Computed values

crystal & system & theory & stress along the loading direction at 0% strain [GPa] & stress along the loading direction at 3% strain [GPa] & stress along the loading direction at 6% strain [GPa] & stress along the loading direction at 9% strain [GPa] & stress along the loading direction at 12% strain [GPa] & stress along the loading direction at 15% strain [GPa] \\
\hline
C_i at the Σ5 (310)[001] STGB in fcc Cu & one C atom per 0.20 nm² of boundary, pulled along its normal at 0 K with the lateral lattice held, 40-site bicrystal 3.6 Å across at its narrowest with boundaries 12 Å apart, strain counted from the clean bicrystal's length, tension positive & RPBE & -2.0 & 2.3 & 5.6 & 7.7 & 9.8 & 11.3 \\